First-principles data

With r2SCAN molecular dynamics, we obtain for the recoil ejection of HfCl from the surface of chlorinated monoclinic HfO2(-111) (2.3 terminal Cl nm⁻², 6.9 bridging Cl nm⁻²) (kick along the outward normal to the group HfCl as a whole with ligands that it shared with its neighbours, which has 4 Hf-O, 2 Hf-Cl and 2 Cl-Hf bonds to the surface and whose Hf lies 2.16 Å below the highest atom, 1.31 nm² cell at 0 K, one trajectory after a recoil of 22.87 eV, the departing fragment being the kicked atoms with any ligands that hung on them, less any that have broken away) (remark: may be off, as the trajectory didn't conserve energy well) a rise of the departing fragment at 13.06 fs of 0.58 angstrom, a rise of the departing fragment at 23.65 fs of 1.03 angstrom, a rise of the departing fragment at 37.15 fs of 1.55 angstrom, a rise of the departing fragment at 51.36 fs of 2.06 angstrom, a rise of the departing fragment at 65.86 fs of 2.53 angstrom and a rise of the departing fragment at 85.14 fs of 3.03 angstrom.